Simulation summary

Within r²SCAN+D3(BJ), GeS2 (Ibam) is found to have a computed band gap of 2.22 eV. Measurements on GeS2 (amorphous, glass) find an optical gap of 3.2 eV (approximate).
Within HSE06, Na2Li2BaP2 (R-3m) is found to have a computed band gap of 1.58 eV.
CdIn2SiO6 (R-3) was studied in PBEsol, where its computed band gap equals 1.19 eV.
Within M05-2X, GaAl3PAs3 (Amm2) is found to have a computed band gap of 3.91 eV.